compound	symmetry	case	theory	remark	result
adsorbed PF2 on Al-terminated Ni2Al3(10-11)	-	-	optB88-vdW//rev-vdW-DF2	the same calculation in rev-vdW-DF2 missed its lab check; some starts fell apart, so it may be short-lived	energy of formation from HF(g), PH3(g) and H2(g) -2.01 eV
amorphous Nb2O5 network	-	reaction Nb-O + HBr → Nb-Br + H-O of one molecule with one Nb-O bond, one bond chosen as representative, 2.01 Å long, coordination 5 O at the attacked Nb and 2 Nb at the leaving O, angle at that O 141°	PBE0-D3(BJ) on r²SCAN+rVV10 geometries	a learned potential made the glass; the molecule splits at another bond first; the attacked bond doesn't fully break	calculated supercell band gap at Γ in the product state 4.30 eV
one O2 molecule on free-standing pristine monolayer InSe	-	activated complex for permeation	RPBE-D3(0) on r²SCAN+rVV10 geometries	the gas bonds to the opening on its way, and may stay there; the molecule can also react with the sheet	M_tot (spin) 2 Bohr magnetons
diamond-cubic Ge	Fd-3m	Ir on Ge's site, charge -1, no free-carrier scattering, 1e20 defects/cm³, 300 K, relaxation-time approximation	HSE06 (partly with r²SCAN force constants) + T-matrix and Boltzmann transport	the same calculation in r2SCAN missed its lab check on dopants that give free carriers; rough, as its electronic state depends on the k-points; rough, as an atom is too loosely held to be harmonic; the force constants are rough	upper cutoff frequency for 50% of the cumulative phonon thermal conductivity 2.8 THz; Λ_ph at 50% cumulative κ_ph 47 nm
SiO2 on Si0.75Ge0.25(001) strained to Si	-	Si atom (bonded to 3 Si at 2.34 to 2.35 Å and 1 Ge at 2.41 Å; 2.4 Å from the defect's centre; 7.5 Å into the Si0.75Ge0.25 from the interface) at interstitial H (charge -1; 8.7 Å into the Si0.75Ge0.25 from the interface) in a stack	PBEsol ΔSCF on HSE06 geometries	atoms' shifts narrowly missed their lab check; one small model of the interface; the alloy is an ordered stand-in; the frozen core made Si's shifts 12% too large in test molecules	E_B(Si 2p) − ⟨E_B⟩(Si 2p inside defect-free Si0.75Ge0.25) -0.35 eV; initial-state contribution to the Si 2p core-level shift relative to the mean line position inside defect-free Si0.75Ge0.25 -0.35 eV; total Si 2p BE shift minus its initial-state part (ref. mean line inside defect-free Si0.75Ge0.25) 0.00 eV
hydrogen transfer from cyclo[CCHCHCHCHCH]* to the mixed Si–Ti-terminated C54-TiSi2(131) surface (axes a < b < c), giving cyclo[CCCHCHCHCH]* + H*	-	-	rev-vdW-DF2	not checked against measurements	ΔE_rxn (species adsorbed separately) 0.20 eV
gas-phase ligand-exchange reaction TaH2F3 + AlH3 → TaH3F2 + AlH2F	-	-	ωB97X-D3(BJ)	-	length of the new tantalum–hydrogen bond in the first reaction product 1.73 Å; first-product Mayer bond order for the newly created Ta–H bond 0.96; Hirshfeld stockholder charge on the first product's tantalum atom 0.73 e; Al-F distance (new bond, second product) 1.66 Å; MBO(Al–F) for the new bond in the second product 1.08; q(Al) (Hirshfeld, second product) 0.61 e
hydroxylated (101) face of α-cristobalite (SiO2) bearing 4.9 Q³ silanols per nm²	-	etch step (*O)3Si(NH2) + HF(g) + H2O(g) → (*O)2SiF(NH2) + *OH + H2O(g) (HF breaking the Si-O back bond, with H2O as the proton's relay), 1.63 nm² surface cell	r²SCAN+rVV10	a proton is already shared or passed in the adsorbed state; other bonds change too	ZPE correction to the activation energy from the adsorbed state 0.05 eV; zero-point energy correction to the co-adsorption energy of the two reactant molecules 0.17 eV
beta-silicon nitride	-	defect pair of a C-for-Si substitution and a Hf-for-Si substitution, charge +1, spin 1/2, about C1 symmetry, nucleus: C with 3 N at 1.34 to 1.39 Å, part of the defect, 2.67 Å from the atom with the most spin	DD-PBE0 on HSE06 geometries	-	isotropic HFCC for ¹³C 0.06 MHz; dipolar ¹³C hyperfine coupling constant T (A∥ = a_iso + 2T) 0.77 MHz; Voronoi spin population of the atom 0.000 electrons
4H-silicon carbide	-	defect pair of a S-for-C substitution and a vacancy on the Si sublattice, 4H polytype, charge +1, spin 3/2, on the hexagonal site of Si and the quasi-cubic site of C, about Cs symmetry, nucleus: Si with 4 C at 1.85 to 1.90 Å, 1.85 Å from the atom with the most spin, mean of 2 alike	DD-PBE0 on HSE06 geometries	a state with opposed spins is lower; the ground state is unsure	Voronoi spin population of the atom 0.013 electrons
initially bare Si(100), with buckled dimers (p(2×2)), after adding 10.2 Cl per nm²	-	one impact of a neutral 25 eV Kr atom, incident along the normal, aimed at a point 0.1 Å from the highest Si atom, on a line that passes 1.85 Å from Cl 1.0 Å above the top and 0.10 Å from Si at the top, slab at 0 K, at the moment of the greatest force on the projectile	r2SCAN	not checked against measurements; one trajectory, not a mean	potential energy relative to the slab at rest and the projectile at infinity 12.06 eV
HfZrO4	Pc	F on O's site next to Ga on Hf's site, polar orthorhombic phase, Hf and Zr in alternate (001) planes, charge +1, spin 1/2, on the O site with 2 Hf and 1 Zr at a mean 2.11 Å, about C1 symmetry, nucleus: O with 2 Hf at 2.01 to 2.21 Å and 1 Zr at 2.16 Å, 2.68 Å from the atom with the most spin	HSE06	a lower, rearranged state exists	integrated p spin density inside the atomic PAW sphere 0.042 electrons
amorphous InGaO_x (In/Ga = 2/1)	-	In atom (bonded to 5 O; to 6 O without the defect; 3.45 Å from the defect) at an O vacancy holding one H (charge -1; as H on metal; the missing O was bonded to 2 In and 1 Ga; nearest metals Ga at 1.8 Å, In at 2.0 Å, In at 2.4 Å, In at 3.4 Å and In at 3.5 Å)	r2SCAN	such values missed their lab check, which had only other elements; a learned potential made the glass; it may ionize in a larger cell; metals trap two of the electrons, and in HSE06 such forms are almost never as stable as charge +1; includes a lasting rearrangement of the glass	quadrupole coupling constant C_Q of ¹¹⁵In -167 MHz; electric-field-gradient (EFG) asymmetry η 0.77
Si_2O≡Si dangling bond near the interface in Si(001)/SiO2/Hf0.5Zr0.5O2	-	0.5 Å into the Si from interface 4, the lower (001) face of Si against SiO2, total charge 0, reaction: Si• + H2 → Si-H + H	r2SCAN	one path at one site in one model; the same calculation in HSE06 missed its lab check	reaction energy for infinitely separated reactants and products 1.02 eV
the reaction SiH3F* → SiH3* + F* on Si-terminated HfSi(210) (axes b < c < a)	-	-	RPBE//rev-vdW-DF2	not checked against measurements	ΔE_rxn (species adsorbed separately) -0.26 eV
SiMe3Cl adsorbed on fluorinated rutile GeO2(110), with 5.6 terminal F and 5.6 bridging F per nm²	-	coverage 0.93 per nm², intact	RPBE-D3//r²SCAN+rVV10	not checked against measurements; depends on the slab's thickness	adsorption energy E_ads (negative = exothermic) -0.39 eV